[r²SCAN] MgTi2N3 in P-3m1: average volume per atom = 9.6 Å³ per atom
[r²SCAN] LiCoAs in P4/nmm: average volume per atom = 14.3 Å³ per atom
[r²SCAN] bismuth orthoniobate in C2/c: bulk elastic modulus = 138 GPa
[B3LYP, of the electrons alone, at long wavelengths] germanium(IV) oxide in C2/c: birefringence = 0.014, real part of the refractive index = 1.696 [measured: GeO2 (crystalline, 4-coordinated Ge, P3121): refractive index 1.708 (at 589 nm, mean over crystal directions if anisotropic); GeO2 (hexagonal, P3121): size of the birefringence 0.04]
[a photodiode's simulation (drift-diffusion, with HSE06's gap and AMSET on r2SCAN's bands)] trigonal zirconium tungstate, wavelength: 213, thickness: 1000, diameter: 30, bias: 2, gap: HSE06, bands: semilocal: PD bandwidth = 6.70 GHz, photodiode quantum efficiency (QE) at 213 nm = 100 %, bandwidth × quantum efficiency = 6.70 GHz, photodiode saturation current density = 834.4 A/cm²
[r2SCAN+rVV10] (40-3)-oriented Tb2OBr3 surface in C2/m: surface energy = 0.19 J m⁻²
[an optimally tuned hybrid (PBE-based)] CdAl2SiN4 in Pmn21: tuned percentage of short-range HF exchange = 25.2 %, spread of the WF selected for tuning = 1.49 Å²
[r²SCAN] (0001)-oriented YInTe2 surface in R-3m (remark: may be polar): surface energy = 0.47 J m⁻²